compound; symmetry; system; method; remark; result
HfO2; Pca21; Mg on Hf's site next to a vacancy of O, charge -1, spin 1/2, on the O site with 3 Hf at a mean 2.10 Å, about C1 symmetry, nucleus: O with 2 Hf at 2.00 to 2.08 Å and 1 Mg at 2.12 Å, 3.18 Å from the atom with the most spin; r2SCAN on HSE06 geometries; "the electron may be partly the host's own; in a test radical the isotropic part was over 25% off the all-electron value"; "¹⁷O Fermi contact term -24.6 MHz; ¹⁷O dipolar hyperfine coupling T (A∥ = a_iso + 2T) -3.47 MHz"
GaN(101̄0) with 6.1 × 10¹⁴ OH cm⁻² replaced by F, starting from one OH per top Ga and one H per top N; -; periodic surface cell, 0.99 nm² in area; r2SCAN+rVV10; -; "q_F from Bader charge analysis, averaged over added F with 1 Ga in the first coordination shell -0.75 e; r(F-Ga), average bond length for added F atoms bonded to 1 Ga 1.767 angstrom"
gaseous Si(NHtBu); -; name: (tert-butylamido)silicon; G0W0@ωB97X-D3(BJ)//ωB97X-D3(BJ); not checked against measurements; "ionization energy of occupied level 1, counted from the highest, degenerate levels grouped 6.6 eV; ionization energy of occupied level 2, counted from the highest, degenerate levels grouped 9.9 eV; ionization energy of occupied level 3, counted from the highest, degenerate levels grouped 9.9 eV; ionization energy of occupied level 4, counted from the highest, degenerate levels grouped 10.6 eV; ionization energy of occupied level 5, counted from the highest, degenerate levels grouped 12.2 eV; ionization energy of occupied level 6, counted from the highest, degenerate levels grouped 12.5 eV"
hydroxylated α-Al₂O₃(0001), with 15.3 bridging OH per nm²; -; reaction O-H* + Ga(NMe2)3 → O-Ga(NMe2)2* + HNMe2 (first ligand exchange), simulation box cross-sectional area: 1.37 nm2; rev-vdW-DF2//r2SCAN+rVV10; not checked against measurements; "ΔE_ads of the pre-reaction complex (negative when bound) -1.55 eV; ΔE_rxn (separated reactants → separated products, best site found) -1.29 eV"
short-circuited capacitor of tetragonal P42/nmc HfO₂(100) with N-terminated TiN(111) electrodes; -; film of 8 cation layers held to the polar phase's cell, pseudocubic indexing, 4-fold axis in-plane and aligned with the polar phase's long axis, rock-salt (B1) TiN in-plane strained to the film, abrupt, single domain; PBEsol with a finer k-mesh on r2SCAN+rVV10 geometries; "the same calculation in HSE06 missed its lab check; an electrode reconstructed"; "n-type Schottky barrier height Φ_Bn (mean of the two interfaces) 1.67 eV; hole Schottky barrier φ_p (top and bottom interface average) 2.80 eV"
SiH₂Cl₂* → SiHCl₂* + H* on Si-terminated C54-TiSi₂(111) with preadsorbed C₆H₆ at 1.7 nm⁻²; -; slab area 1.82 × 10⁻¹⁴ cm² per cell; optB88-vdW//rev-vdW-DF2; "not checked against measurements; it may split as it lands"; surface reaction energy ΔE, each adsorbate in its own cell -0.55 eV
bare InN(101̄0); -; "reaction SiH4(g) → SiH3* + H* (dissociative adsorption; SiH3 goes to the In atom and H to the N atom) at two top atoms that face each other across a trough (bare In and bare N), slab model with a 1.61 nm² lateral cell"; r2SCAN+rVV10; "this method missed its lab check on barriers; a lower path may exist; other bonds change too; the product isn't quite the equation's"; activation energy of the reverse reaction 1.01 eV
Ru(0001) surface with a (2×2) overlayer of O in hcp hollows at 0.25 ML coverage; -; "band of the bend of CH bonded to two C and Ru (mixed with the skeletal bend at CH bonded to two C and Ru; the 7th highest in wavenumber of 7 such; 10 modes per cell) at the reacting site after the step RuCp2 → Ru(C5H5)* + C5H5*, computational cell 1.0 nm² in area"; rev-vdW-DF2; "not checked against measurements; another conformer than in r2SCAN+rVV10; the product may have lower forms"; infrared band strength per cell for out-of-plane polarisation 25 km/mol
cubic indium monophosphide; F4̄3m; defect pair of a N atom occupying a P lattice site and a missing P atom (N_P–v_P), charge 0, spin 1/2, about C1 symmetry, nucleus: In with 1 N at 2.25 Å and 2 P at 2.64 Å, with the most spin; HSE; "this charge is never the stable one; the isotropic part lacks core polarization"; "isotropic hyperfine coupling constant a_iso for ¹¹⁵In 3503 MHz; axial hyperfine parameter b for indium-115 (with A∥ = a + 2b) 82.1 MHz"
anatase TiO2; I41/amd; Al on Ti's site next to N on O's site, charge +1, spin 1/2, about Cs symmetry, nucleus: Ti with 6 O at 1.91 to 1.97 Å, 4.3 Å from the atom with the most spin, mean of 2 alike; PBEsol on HSE06 geometries; -; "⁴⁷Ti isotropic hyperfine coupling constant -1.29 MHz; dipolar hyperfine constant T for ⁴⁷Ti (A∥ = a_iso + 2T) -0.17 MHz; quadrupole coupling constant eQV_zz/h for titanium-47 11.1 MHz; site spin magnetisation (Voronoi-cell integration) 0.001 electrons"
NiSi; Pnma; C-O pair (C off-centre on a vacant Ni site and O off-centre on a vacant Ni site), MnP type structure, 96-site supercell, 2.59 Å apart, on lattice sites 3.85 Å apart, sharing 2 host neighbours, C beside 4 Si and 1 Ni, O beside 3 Si; r²SCAN; -; "V_rel(pair) − ΣV_rel(isolated defects) 1.8 Å3; largest shift in position of any host atom 0.58 angstrom; partial charge on carbon from Bader analysis -2.57 e; minimum C-Si distance 1.88 angstrom; offset Δr(C) from the lattice site 0.93 angstrom; partial charge on oxygen from Bader analysis -1.74 e"
tungsten hemicarbide; P3̄1m; vacancy-mediated Be diffusion, substitutional on the W site, paired with V_W; PBEsol on r2SCAN geometries; not checked against measurements; impurity–vacancy binding energy (positive if attractive) 0.13 eV